{"formula": "α-cristobalite SiO2(101) with 4.9 single silanols per nm²", "case": "N atom (in C6H16HfN2; bonded to 2 C and Hf; one of 2 alike) of the adsorbed product of the step O-Hf(NEtMe)3* + H → O-Hf(NEtMe)2* + HNEtMe (earlier: Hf(NEtMe)4 binds at O-H and loses NEtMe as HNEtMe), coverage 0.61 per nm²", "xc": "HSE06 ΔSCF on r2SCAN+rVV10 geometries", "remark": "its lab check passed, but had no case like this; the product may have lower forms", "N 1s BE (vs. E_vac of the adsorbate-free surface, one-point calibration to experiment) [eV]": 402.87}
{"formula": "β-Si3N4(0001) slab terminated by 6.0 OH and 6.0 NH per square nanometer of surface", "case": "surface N atom (bonded to 3 Si; 2.8 Å below the surface's top heavy atom; one of 12 alike)", "xc": "HSE06 ΔSCF on r2SCAN+rVV10 geometries", "remark": "its lab check passed, but had no case like this; the surface is metastable, as it has a lower form", "N 1s binding energy (referenced to the vacuum level, calibrated to one measured line) [eV]": 403.10}